UCo4Pb (space group F-43m) by HISS → density of states within about 0.2 eV of the Fermi level 0.478 states/eV per atom
Ni2HfY (space group No. 123) by DFT-PBEsol → density of states within about 0.2 eV of the Fermi level 0.850 states/eV per atom, mean Fermi velocity 3.804 10⁵ m/s
Ti6Ga2P (space group P-62m) by DFT-r2SCAN → density of states within about 0.2 eV of the Fermi level 0.761 states/eV per atom
CoMoSi (space group No. 216) by revTPSS → density of states within about 0.2 eV of the Fermi level 1.238 states/eV per atom, mean Fermi velocity 1.904 10⁵ m/s, spin polarisation near the Fermi level 50.26 %, largest spin moment on one atom 0.418 μB